DFT (r2SCAN) predicts that Sc3InO6 in R3 has a density of 4.80 g/cm³, an energy above competing phases of 44 meV/atom and a cohesive energy of 6.46 eV/atom.

DFT (r2SCAN) gives RuNbO4 in P-421m a density of 6.43 g/cm³ and a cohesive energy of 6.14 eV/atom.

DFT (r2SCAN) predicts that HfP2 in Pnma has a density of 8.11 g/cm³, an energy above competing phases of 6 meV/atom, a cohesive energy of 5.39 eV/atom and a states at Fermi level of 0.11 per eV per atom. As measured, it has a density of 8.165 g/cm³ (X-ray).

DFT (r2SCAN) predicts that MoGeSi in P4/mmm has a density of 7.67 g/cm³, a cohesive energy of 4.98 eV/atom and a states at Fermi level of 0.084 per eV per atom.

DFT (r2SCAN) gives GdGa in Cmcm a density of 7.71 g/cm³, an energy above competing phases of -37 meV/atom, a cohesive energy of 4.14 eV/atom and a states at Fermi level of 0.65 per eV per atom.

r2SCAN+rVV10 gives BaHfBi in I4/mmm a density of 7.99 g/cm³, an energy above competing phases of 259 meV/atom, a cohesive energy of 4.32 eV/atom and a states at Fermi level of 0.68 per eV per atom.

r2SCAN+U predicts that Lu6CoV5O24 in F222 has a density of 6.33 g/cm³ and an energy above competing phases of 48 meV/atom.

r2SCAN+rVV10 gives In7Te10 in R32 a density of 5.59 g/cm³, an energy above competing phases of -2 meV/atom and a cohesive energy of 2.99 eV/atom.